| compound | system | functional | remark | result |
|---|---|---|---|---|
| reaction Ir(EtCp)(chd)* + H* → Ir(chd)* + EtCpH* on Ir(100) | EtCpH: 1-ethylcyclopentadiene, chd: 1,3-cyclohexadiene | optB88-vdW//rev-vdW-DF2 | the same calculation in rev-vdW-DF2 missed its lab check; an adsorbed state has a lower form, perhaps behind a barrier; only an estimate, as no saddle converged | ETS − EIS, with the reactants adsorbed separately as the initial state 0.25 eV |
| reaction Rh(CH2CHCH2)3* + H* → Rh(CH2CHCH2)2* + CH3CHCH2* on Rh(211) precovered with 11.2 H per nm² | A = 1.78 nm² | r²SCAN+rVV10//rev-vdW-DF2 | the same calculation in rev-vdW-DF2 missed its lab check on clean surfaces' barriers; a lower path, on which other bonds change too, may exist; the barrier may be too low, as DFT didn't follow the whole path; the slab's lower magnetic state isn't used | ETS − EIS, with the reactants adsorbed separately as the initial state 0.64 eV |
| the reaction Ni(CH2CHCH2)2* + H* → Ni(CH2CHCH2)* + CH3CHCH2* on Al/Ni-terminated NiAl(110) precovered with 10.7 H per nm² | 0.94 nm² cell | r²SCAN+rVV10//rev-vdW-DF2 | the same calculation in rev-vdW-DF2 missed its lab check on clean surfaces' barriers; the layer rearranges into a higher form than its reference, and a lower one may exist | ETS − EIS, with the reactants adsorbed separately as the initial state 1.10 eV |
| reaction Ru(Me-amd)2(CO)2* + H* → Ru(Me-amd)(CO)2* + HMe-amd* on Ru(0001) precovered with 10.1 H per nm² | 1.59 nm² cell, HMe-amd: N,N'-dimethylacetamidine, Me-amd: N,N'-dimethylacetamidinate | r²SCAN+rVV10//rev-vdW-DF2 | the same calculation in rev-vdW-DF2 missed its lab check on clean surfaces' barriers; the search may have missed a lower arrangement of the layer; the barrier may be too low, as DFT didn't follow the whole path | ETS − EIS, with the reactants adsorbed separately as the initial state 1.57 eV |
| the reaction Zr(CH3CH(CH2)CH3)Br3* + H* → ZrBr3* + CH3CH(CH3)CH3* on Al-terminated D023-ZrAl3(110) | - | rev-vdW-DF2 | this method missed its lab check | ETS − EIS, with the reactants adsorbed separately as the initial state 0.76 eV |
| elementary step TiF4* + H* → TiF3* + HF* on Si/Ti-terminated Ti5Si3(0001) | - | r²SCAN+rVV10//rev-vdW-DF2 | the same calculation in rev-vdW-DF2 missed its lab check; run without spin, with rev-vdW-DF2's change with spin added; the program warned about an electronic state | ETS − EIS, with the reactants adsorbed separately as the initial state 2.99 eV |
| reaction CH3CH2OH* + I* → CH3CH2O* + HI* on Mo(110) precovered with 5.3 I per nm² | A = 1.12 nm² | RPBE//rev-vdW-DF2 | the layer rearranges into a higher form than its reference, and a lower one may exist | ETS − EIS, with the reactants adsorbed separately as the initial state 1.84 eV; activation barrier for the back reaction starting from separately adsorbed products 0.71 eV; ΔETS relative to the clean surface (gas-phase reference for both) 1.85 eV |
| the reaction NH2* + O* → NH* + OH* on Mo/Si-terminated tetragonal MoSi2(110) | - | optB88-vdW//rev-vdW-DF2 | the same calculation in rev-vdW-DF2 missed its lab check | ETS − EIS, with the reactants adsorbed separately as the initial state 1.03 eV |
| surface reaction between WCl5* and AlH3* giving AlH3Cl* and WCl4* on tungsten (110) | - | r²SCAN+rVV10//rev-vdW-DF2 | the same calculation in rev-vdW-DF2 missed its lab check; close to its periodic image, so may depend on the cell's size; only an estimate, as no saddle converged | ETS − EIS, with the reactants adsorbed separately as the initial state 0.12 eV |
| the reaction acac* + H2O* → Hacac* + OH* on Cu(111) | Hacac: acetylacetone (enol), acac: acetylacetonate | rev-vdW-DF2 | this method missed its lab check; a lower minimum lies just before the saddle | ETS − EIS, with the reactants adsorbed separately as the initial state 0.06 eV |